{"compound": "Magnéli phase Ti5O9", "system": "As at the O position (site 8 of 9), 1 of 18 replaced", "method": "AM05", "DOS near EF (about ±0.4 eV) [states/eV per atom]": 0.509, "net magnetic moment of the simulation cell (spin only) [Bohr magnetons]": 0.075, "maximum local spin moment [Bohr magnetons]": 0.020}
{"compound": "Au5SiSb", "space_group": "P4/mmm", "system": "neutral Sb interstitial, 28-atom cell", "method": "DFT-r2SCAN", "DOS near EF (about ±0.4 eV) [states/eV per atom]": 0.301}
{"compound": "Zn2Cu7Ca3", "space_group": "C2/m", "method": "DFT-PBEsol", "DOS near EF (about ±0.4 eV) [states/eV per atom]": 0.468}
{"compound": "AlB2", "space_group": "P6/mmm", "system": "Li substituting for Al, 1 in 24", "method": "optB88-vdW", "DOS near EF (about ±0.4 eV) [states/eV per atom]": 0.115}
{"compound": "Al4Ni3Ru3Nb2", "space_group": "P1", "system": "neutral Ni on the Ru site (site 2 of 3), calculated in a cell of 36 atoms", "method": "optB86b-vdW", "DOS near EF (about ±0.4 eV) [states/eV per atom]": 0.597}
{"compound": "Cu2TiHfGe4", "space_group": "P4mm", "system": "W at the Ti position, 1 of 4 replaced", "method": "HISS", "DOS near EF (about ±0.4 eV) [states/eV per atom]": 0.215}
{"compound": "IrZrAs", "space_group": "P31m", "system": "neutral As on the Ir site, calculated in a cell of 27 atoms", "method": "HISS", "DOS near EF (about ±0.4 eV) [states/eV per atom]": 0.318}
{"compound": "Au4Co16TiSc3", "space_group": "P-43m", "method": "DFT-r2SCAN", "remark": "doubtful", "DOS near EF (about ±0.4 eV) [states/eV per atom]": 0.889, "spin polarization near EF [%]": -59.41, "maximum local spin moment [Bohr magnetons]": 1.804, "energy of mixing ΔE_mix (reference states: TiCo4Au and ScCo4Au, both in space group F-43m) [meV atom⁻¹]": -4.530}
{"compound": "IrFeCaP2", "space_group": "I-4m2", "method": "DFT-PBEsol", "DOS near EF (about ±0.4 eV) [states/eV per atom]": 0.441}
{"compound": "Zn5Ba", "space_group": "Cmcm", "system": "Ga at the Zn position (site 2 of 3), 1 of 20 replaced", "method": "DFT-r2SCAN", "DOS near EF (about ±0.4 eV) [states/eV per atom]": 0.336}
{"compound": "SnInNi3Se2", "space_group": "R-3m", "system": "P at the Se position, 1 of 8 replaced", "method": "DFT (LDA)", "DOS near EF (about ±0.4 eV) [states/eV per atom]": 0.524}
{"compound": "Nb4GaS8", "space_group": "F-43m", "system": "neutral Nb vacancy, 26-atom cell", "method": "DFT (LDA)", "DOS near EF (about ±0.4 eV) [states/eV per atom]": 0.484}